Simulation summary

1. hcp Ti, +1.5% biaxial strain in the (10-10) plane, other dimensions held: DFT-PBEsol calculated band gap 0.00 eV; vs experiment: unstrained Ti (P63/mmc): band gap 0 eV (a metal, no gap)
2. Ba2 H5 Ir1 (space group I4mm, no. 107), on the lattice of Sr2IrH5: DFT-HSE06 calculated band gap 0.79 eV
3. Co1 Ni5 Pt1 Ru1 (space group P4/mmm, no. 123): DFT-HSE06 calculated band gap 0.00 eV
4. Mg1 Pb1 Se2 (space group R3m, no. 160): B1WC calculated band gap 2.15 eV
5. Cu1 Pd2 Sn4 (space group R$\bar{3}$m, no. 166): N12 calculated band gap 0.00 eV
6. RbSr3ZnPAs2 (space group Pmm2): mBEEF calculated band gap 0.00 eV
7. Rb3AsSe4 (space group I-43m): DD-r2SCANH calculated band gap 3.29 eV
8. C2 Ge1 Pb2 Si1 (space group P3m1, no. 156): DFT-HSE06 calculated band gap 0.00 eV
9. Cu1 La1 Sc2 (space group P4mm, no. 99): DFT-HSE06 calculated band gap 0.00 eV
10. LaNi2Mg (space group R-3m), on the lattice of LaNi2In: vdW-DF-C09 calculated band gap 0.00 eV
11. Sb3AlN3P (space group P3m1): HISS+SOC calculated band gap 0.00 eV
12. Ge1 Pb1 Se2 (space group P4/nmm, no. 129): HSEsol calculated band gap 0.50 eV